DFT results

compound & system & theory & remark & result \\
\hline
reaction Ru(EtCp)2* → Ru(cyclo[C(CHCH3)CHCHCHCH])(EtCp)* + H* on Ru(0001) precovered with 10.1 H per nm² & 1.59 nm² cell & optB88-vdW//rev-vdW-DF2 & the same calculation in rev-vdW-DF2 missed its lab check on clean surfaces' barriers; the search may have missed a lower arrangement of the layer & activation barrier from the adsorbed reactant 0.63 eV; energy of the transition state less that on the clean surface, both relative to the gas 0.28 eV \\
dissociation of adsorbed MoF₄ into adsorbed MoF₃ and F on Mo(110) & - & optB88-vdW//rev-vdW-DF2 & the same calculation in rev-vdW-DF2 missed its lab check & activation barrier from the adsorbed reactant 0.49 eV \\